Q: What does HSE06 hybrid DFT give for Zn3HgSe2STe (space group Pm)?
A: The computed VBM–CBM gap is 1.15 eV.